silver copper gallium selenide (AgCuGa2Se4) in I-42m, lattice parameters set to AgCuAl2Se4 values | PET-MAD-S 1.6+D3(BJ) (machine-learned potential) | minimum optical phonon frequency ω_min at the Γ point (imaginary modes negative): 47.27 cm-1
PbSiS2Se2 in C2 | DFT-LDA (remark: doubtful: it relaxed to a cell whose proportions differ from the given one's by over 8%) | minimum optical phonon frequency ω_min at the Γ point (imaginary modes negative): 34.28 cm-1
intermetallic Pt3Pd2 in P-3m1 | DFT (PBEsol) | minimum optical phonon frequency ω_min at the Γ point (imaginary modes negative): 33.37 cm-1
sodium hafnium nitride (NaHf2N3) in P-3m1, (0001) plane strained biaxially by +0.5% | vdW-DF3-opt2 | minimum optical phonon frequency ω_min at the Γ point (imaginary modes negative): 67.90 cm-1
Ga4AlN2Sb3 in R3m | DFT (PBEsol) | minimum optical phonon frequency ω_min at the Γ point (imaginary modes negative): 31.17 cm-1
Sr2CuO3 in Immm, +2% biaxial strain in the (010) plane, other dimensions held | PET-OMAD-S (machine-learned potential) | minimum optical phonon frequency ω_min at the Γ point (imaginary modes negative): 110.0 cm-1
Sr2OTe in P4/nmm | r2SCAN meta-GGA | minimum optical phonon frequency ω_min at the Γ point (imaginary modes negative): 49.45 cm-1 | lattice thermal conductivity (κxx + κyy + κzz)/3 at room temperature: 4.222 W/m·K | in-plane (⊥ c) lattice thermal conductivity at room temperature: 4.751 W/m·K | κph ∥ c at room temperature: 3.165 W/m·K | mean κ_lat of the monoisotopic crystal at room temperature: 4.280 W/m·K
CoB in P63/mmc | HSE06 hybrid DFT | minimum optical phonon frequency ω_min at the Γ point (imaginary modes negative): 283.5 cm-1
cadmium tin zinc telluride (CdSnZn2Te4) in I-4, -1.5% [001] uniaxial strain | DFT (PBEsol) | minimum optical phonon frequency ω_min at the Γ point (imaginary modes negative): 25.70 cm-1
intermetallic AgZr3 in I4/mmm, lattice parameters set to MgZr3 values | r2SCAN meta-GGA | minimum optical phonon frequency ω_min at the Γ point (imaginary modes negative): 61.06 cm-1
Rb2ThAu2Te4 in C2/m | r2SCAN meta-GGA | minimum optical phonon frequency ω_min at the Γ point (imaginary modes negative): 15.43 cm-1
KSiO2H in Cmcm, lattice parameters set to KCO2H values | r2SCAN meta-GGA | minimum optical phonon frequency ω_min at the Γ point (imaginary modes negative): -464.1 cm-1 | ⟨ε∞⟩: 2.787 | polarization-averaged long-wavelength refractive index: 1.669